Simulation summary

Compound  Space group  System  Functional  Remark  net magnetic moment μ [μ_B/atom]  measured
NiAs-type chromium monoantimonide  -  -  WC  -  1.33  -
TiW3Co8  P-4m2  -  PBE  -  0.20  -
Mo3VS4Se4  P3m1  -  LDA  -  0.03  -
Mn2FeCoNi12  Pmmm  -  LDA  -  1.13  -
BaMnSb2  I4/mmm  -  PBE  not the ground state  1.06  -
MgMn6Sn6  P6/mmm  +1% biaxial strain in the (0001) plane  PBEsol  -  1.02  -
ferrous telluride  Cmcm  -  WC  -  0.00  -
ordered Na0.75Li0.25VO3  C2  -  r2SCAN  -  0.00  -
FeCo2Pd  P4/mmm  on the lattice of FeCo2Ni  LDA  -  1.47  -
KCoO2  I-42d  -  PBE  -  0.00  -
K4CuCrS4  I222  +2% biaxial strain in the (001) plane, other dimensions held  PW91  -  0.30  -
TaVTe8  P422  +2.4% biaxial strain in the (110) plane  PBE  -  0.07  -
CaCr2Ga2O7  C2/c  -  PBE+U  -  0.50  -
IrCo2  P-3m1  -1.2% uniaxial strain along [0001]  r2SCAN  not the ground state  1.43  -
SrCeAlO4  I4mm  -  LDA+U  -  0.14  -
B2 CoFe  Pm-3m  at 10 GPa  PBEsol  -  2.22  CoFe (CsCl type (B2), Pm-3m) at ambient pressure: saturation moment per atom 2.35 μB (atomically ordered)
Ba2NiMoSe6  Fm-3m  at 1.5 GPa  PBEsol  doubtful  0.14  -
Fe2VO3F3  Pmn2_1  -  r2SCAN  -  0.00  -
FeNi2ZnAl2  Pm  +2% uniaxial strain along [001], other dimensions held  PBE  -  0.06  -
Tl2In2V2O7  P-3m1  -  PBE+U  -  0.00  -
BiVO3  P4mm  on the lattice of BiNiO3  LDA  -  0.38  -
L10 NiMn  P4/mmm  -  PBE  -  2.19  -
La2FeAlO6  Fm-3m  at 7.5 GPa  r2SCAN  -  0.50  -
NaLaMn2O6  P4/mmm  spins ferromagnetic  PBE  -  0.60  -
Co4SnP10  R3m  -  PBE  -  0.00  -
ReSSe  P-6m2  on the lattice of WSSe  PBE  -  0.02  -
Pb2FeNbO6  Fm-3m  spins alternating (001) planes  PBE  -  0.00  -
Nb3Co8Al  R3m  -  PBEsol  -  0.13  -
InVP2Cl2  Pm  -  rev-vdW-DF2  -  0.33  -
VSSe  P-6m2  -  PBE  -  0.27  -
Mn2Ti2Sb2O11  C2/m  -  PBE+U  -  0.35  -
Co2Pd  Immm  +1.5% biaxial strain in the (001) plane  PBE  -  1.28  -